Computed values

With rev-vdW-DF2, we obtain for SnTiPtSe6 (P-31m, trigonal) an E_form of -0.60 eV/atom.